With r2SCAN+rVV10, we obtain for orthorhombic molybdenum trioxide (100) on a β-Mg₂Si (111) substrate an interface separation energy of 1.47 J/m², a shortest distance across the interface of 1.69 Å and a potential step due to the interface dipole of 3.35 eV.
Calculations on orthorhombic antiperovskite Sr₃SiO (010) on an anti-Ruddlesden-Popper Ca₄P₂O (001) substrate with r2SCAN+rVV10 yield an interface separation energy of 0.999 J/m², a shortest distance across the interface of 2.15 Å and a potential step due to the interface dipole of -0.318 eV.
With r2SCAN+rVV10, we obtain for cubic zinc gallate (100) on a cubic thorium(IV) phosphide (100) substrate an interface separation energy of 2.58 J/m², a shortest distance across the interface of 2.14 Å and a potential step due to the interface dipole of 2.02 eV.
Calculations on fcc gold (100) on a cubic lead selenide (100) substrate, coincidence cell 2 with r2SCAN+rVV10 (remark: this method failed a lab check: work of separation) yield an interface separation energy of 1.09 J/m².
With r2SCAN+rVV10, we obtain for rock-salt magnesium oxide (100) on a tetragonal copper aluminum disulfide (110) substrate an interface separation energy of 0.572 J/m², a shortest distance across the interface of 1.79 Å and a potential step due to the interface dipole of -1.32 eV.
Calculations on P63/mmc Zr(0001) on R-3m Sb2Te3(0001) with r2SCAN+rVV10 (remark: this method failed a lab check: work of separation) yield an interface separation energy of 1.71 J/m².
Calculations on cubic bismuth stannate (110) on a tetragonal copper indium sulfide (110) substrate with r2SCAN+rVV10 yield an interface separation energy of 0.604 J/m², a shortest distance across the interface of 2.15 Å and a potential step due to the interface dipole of -1.33 eV.
With r2SCAN+rVV10, we obtain for cubic ScPt (110) on a hexagonal molybdenum ditelluride (0001) substrate, coincidence cell 2 (remark: this method failed a lab check: work of separation) an interface separation energy of 0.924 J/m².
With r2SCAN+rVV10, we obtain for tetragonal yttrium disilicide (001) on a hexagonal cobalt (101̄0) substrate an interface separation energy of 3.47 J/m², a shortest distance across the interface of 2.23 Å and a ΔΦ (film relative to the substrate) of -0.230 eV.
With r2SCAN+rVV10, we obtain for cubic rubidium sulfide (110) on a cubic strontium titanate (110) substrate an interface separation energy of 0.784 J/m², a shortest distance across the interface of 2.75 Å and a potential step due to the interface dipole of -2.17 eV.
Calculations on Fm-3m Ag(111) on P-3m1 Ti2O(0001) with r2SCAN+rVV10 yield an interface separation energy of 3.42 J/m², a shortest distance across the interface of 2.85 Å and a ΔΦ (film relative to the substrate) of -0.272 eV.
Calculations on cubic iridium (111) on a rhombohedral KNdTe₂ (101̄4) substrate, coincidence cell 2 with r2SCAN+rVV10 (remark: this method failed a lab check: work of separation) yield an interface separation energy of 1.58 J/m².